fcc Ba by PET-MAD-S 1.6 (machine-learned potential) -> energy relative to the bcc structure 26.05 meV/atom
Rb (I4/mmm) by PET-OMat-S (machine-learned potential) -> energy relative to the bcc structure 0.00 meV/atom
9R Li by LDA (remark: doubtful: it includes the strain energy of another functional's geometry) -> energy relative to the bcc structure -1.48 meV/atom